When the Ir-Rh-Co compound Ir3Rh3Co10 (C2) is calculated with r2SCAN, the atomic volume is 12.4 Å^3/atom.
When the Hf-Sc-Ru-Ni compound HfSc5Ru4Ni2 (I4/mmm) is calculated with MACE-MPA-0 (machine-learned potential), the atomic volume is 16.5 Å^3/atom.
When La8Si7Ge (Cm) is calculated with PBEsol, the atomic volume is 24.9 Å^3/atom.
We ran SevenNet-0 (machine-learned potential) on ordered TiAuAl0.5In0.5 (Amm2) and found that its atomic volume is 17.5 Å^3/atom.